DFT results

NbPtSi (No. 62), Ir_Pt, 1 in 8 by hybrid DFT (HSE06) (remark: doubtful: it includes the strain energy of another functional's geometry) => substitution energy -0.25 eV
RbTl2Tb3S6 (C2/m) by MACE-MPA-0+D3(BJ) (machine-learned potential) => elastic Debye temperature 232.2 K
CaMg6Y (No. 187), neutral Vac_Mg (site 2 of 2), 48-atom cell by DFT (PBEsol) => density of states within about 0.4 eV of the Fermi level 0.717 states/eV per atom
Al2GeS (I-42d), (110) surface, 7.9 Å film by DFT (r2SCAN) => ionization energy 5.12 eV
Bi3Se3O (No. 176), (0001) surface plane, 12.1 Å film by GAM (remark: doubtful: it includes the strain energy of another functional's geometry) => surface energy 0.11 J/m2
Sc3Pd2Ge4 (No. 12) by DFT (r2SCAN) => density of states within about 0.4 eV of the Fermi level 0.370 states/eV per atom
NbV2Ga2, (001) slab, about 10 Å thick ({110} on the underlying tetragonal axes), with Ti for the outermost V by DFT (r2SCAN) (remark: doubtful) => net moment 0.23 μB/atom
CeY3S6 (No. 11), (010) surface plane, 3.9 Å film by DFT (r2SCAN) => net moment 0.10 μB/atom